Calculated properties

Calculations on a neutral monovacancy (V_C) in carbon (C) in I4_1/amd, #141 (-1% biaxial strain in the (001) plane, 32-atom supercell) with PBE yield a calculated largest energy gap near the Fermi level of 1.927 eV and a calculated HOMO-LUMO energy gap ΔE_HL of 0.000 eV. When undoped C (diamond, Fd-3m) is measured, the band gap is 5.4 eV (298 K).

Calculations on gamma''-iron mononitride with r2SCAN yield an enthalpy of formation of 0.0 eV/atom.

With vdW-DF-C09, we obtain for the neutral Hf vacancy (V_Hf) in HfTaNb2N4 in Pmm2, #25 (relative to the pure elements, supercell of 32 atoms) (remark: doubtful: it includes the strain energy of another functional's geometry) an energy of formation of 2.8 eV.

With optB88-vdW, we obtain for Cd3Sb2P4 in P-43m, #215 a volume per atom of 28 Å³/atom.

With r²SCAN+D3(BJ), we obtain for a 2D form of Ge2CO2 in I-4m2, #119 (2L) (remark: doubtful) a directionally averaged hole effective mass (harmonic mean) of 0.557 m_e.

Calculations on Hf3Nb2C5 in R-3m with optB88-vdW yield a near-Fermi-level density of states (DOS, window half-width ≈ 0.4 eV) of 0.279 states/eV per atom.

Calculations on a (110)-oriented cubic gallium(III) phosphide surface (film 5.8 angstroms in thickness) with PW91 yield a calculated minimum vertical band gap of 0.933 eV. Experiment gives bulk GaP (F-43m) a smallest direct gap of 2.88 eV (0 K).

With PET-OMat-S (machine-learned potential), we obtain for the (010) surface of InGaPAs in Cm (8.3 Å film) a specific surface energy of 0.5 J/m^2.